First-principles data

cubic Nb3TiBa4O12 [Im-3m], double counting: following, bands: r2scan, kelvin: 600 by r2SCAN+DMFT at 600 K, paramagnetic => charge gap of the paramagnetic DMFT solution 0.0 eV, DMFT mass enhancement 1/Z 1.29, Sommerfeld constant per formula unit calculated within DMFT 20.3 mJ/(mol K²), largest long-lived local moment of the paramagnet along a single axis from dynamical mean-field theory 0.24 μ_B, largest single-axis instantaneous local moment from dynamical mean-field theory 1.46 μ_B
tetragonal Ni2Co6B [P4/mmm], double counting: fixed, bands: pbesol, kelvin: 600 by PBEsol+DMFT at 600 K with a fixed double counting => magnetic-ion contribution to the states at the poorer edge of the DMFT gap (0 if there is no gap or a wide band sets it) 0.00 %, mean persistent Co moment (DMFT) 0.96 μ_B
monoclinic AlNbTi4 [P21/m] by r2SCAN, Reuss's bound at 300 K => bulk modulus (Reuss bound) at 300 K calculated with r²SCAN 116.1 GPa
MgTi2Te4 [Fd-3m], double counting: fixed, bands: pbesol, kelvin: 600 by PBEsol+DMFT at 600 K with a fixed double counting, paramagnetic => charge gap of the paramagnetic DMFT solution 0.0 eV, DMFT mass enhancement 1/Z 2.74, Sommerfeld constant per formula unit calculated within DMFT 87.6 mJ/(mol K²), largest long-lived local moment of the paramagnet along a single axis from dynamical mean-field theory 0.94 μ_B, largest single-axis instantaneous local moment from dynamical mean-field theory 1.64 μ_B
orthorhombic Al2MgSiN4(010) surface [Pmn21] by r2SCAN+rVV10 => E_surf 2.3 J m-2
orthorhombic Zn2CaO3 [Cmc21] by DFT (r2SCAN) => calculated energy gap 2.3 eV
monoclinic Au3CuNbAs3 [Cm] by r2SCAN+rVV10 => formation enthalpy -0.2 eV per atom
tetragonal Be4LiP3 [I-4m2] by hybrid DFT (HSE06) => calculated energy gap 1.4 eV
triclinic MoLa3O6 [P-1] by DFT (r2SCAN) => calculated direct band gap 1.33 eV
triclinic MoHfO4 [P-1] by r2SCAN+U (remark: the magnetic order is undecided) => largest atomic magnetic moment 1.32 μ_B, magnetization 0.36 T, energy gain of the FM state over the most stable alternative spin configuration 0.0 meV per magnetic atom
hexagonal ZnSi2O5 [P6/mmm] by DFT (r2SCAN) => ρ 2.44 g cm⁻³, formation energy with respect to competing phases 283 meV/atom, cohesive energy (E_coh) 5.53 eV per atom
orthorhombic Nb2TaLiN4 [Pbcn] by DFT (r2SCAN) => formation enthalpy -1.4 eV per atom
VO2(B) [C2/m] by hybrid DFT (HSE06) => formation enthalpy -2.6 eV per atom [expt.: VO2 (α): formation enthalpy -714.1 kJ/mol (298 K)]
monoclinic NbAl2O5 [P21/c] by DFT (r2SCAN) => atomic volume 10 Å^3/atom
tetragonal PdFe2Y2 [I4/mmm] by DFT (r2SCAN) => atomic volume 20 Å^3/atom
hexagonal W2V3B4C3(10-11) surface [P-6m2] by DFT (r2SCAN) => E_surf 3.3 J m-2
orthorhombic Bi2Sr3O [Cmcm] by r2SCAN+rVV10 => formation enthalpy -1.7 eV per atom
NaBaMnTaO6 [F-43m], (100) surface by DFT (r2SCAN) (remark: may be polar) => E_surf 1.1 J m-2
fluorite-type platinum dialuminide(111) surface [Fm-3m] by DFT (r2SCAN) => E_surf 1.3 J m-2
orthorhombic BiAgTlF6 [Cmmm] by hybrid DFT (HSE06) => calculated energy gap 2.6 eV
trigonal Mn7Nb2Ti3 [P-3m1] by DFT (r2SCAN) (remark: the magnetic order is undecided) => largest atomic magnetic moment 3.00 μ_B, magnetization 0.19 T, Fermi-level spin polarization magnitude 35 %
monoclinic CoSr2O4 [P21/c] by DFT (r2SCAN) => atomic volume 15 Å^3/atom
monoclinic Sr5GeAs2 [C2/c], non-spin-polarized by DFT (r2SCAN) => formation enthalpy -1.1 eV per atom
Mn2Ir3Al2 [I4/mmm] by DFT (r2SCAN) => shear modulus of elasticity 112 GPa, Young's modulus (Y) 282 GPa
Cu2SnO5 [P2] by the learned potential PET-MAD, at its own relaxed structure and not DFT's => equilibrium volume predicted by a machine-learned interatomic potential 10.64 Å^3/atom, formation energy ΔEf with structures relaxed and evaluated by a machine-learned interatomic potential -0.972 eV per atom, ML-potential decomposition energy (negative if stable, all structures relaxed with the same potential) 126 meV/atom
indium antimonide-I by r2SCAN+rVV10 => K0 46 GPa [expt.: bulk modulus 46.5 GPa (300 K, from single-crystal elastic constants)]
tetragonal W3CuY4Ba8O24 [I4/mmm] by r2SCAN+U => ρ 6.80 g cm⁻³, formation energy with respect to competing phases 19 meV/atom
monoclinic SnCrF7 [P2/c] by r2SCAN+U+rVV10 => formation enthalpy -2.8 eV per atom
monoclinic Hf3P2S3 [C2/m] by r2SCAN+rVV10 (remark: the magnetic order is undecided) => net spin moment 0.1 μB per atom
trigonal ZnAg3O2 [P31m] by DFT (r2SCAN) => atomic volume 14 Å^3/atom
hexagonal Mn5Mo3Zr4 [P-6m2], double counting: fixed, kelvin: 600 by PBEsol+DMFT at 600 K with a fixed double counting, paramagnetic => charge gap of the paramagnetic DMFT solution 0.0 eV, long-lived local magnetic moment (DMFT) 2.00 μ_B, instantaneous local moment (DFT+DMFT) 2.83 μ_B
monoclinic Ti2GeO5 [P21/c] by r2SCAN+U+rVV10 => net spin moment 0.0 μB per atom